First-principles data

1. Zr8CrFe2Pt (C222, orthorhombic): r²SCAN (remark: doubtful: it includes the strain energy of another functional's geometry) energy of mixing from Zr8Fe3Pt and Zr8Cr3Pt in the C222 structure -5.560 meV/atom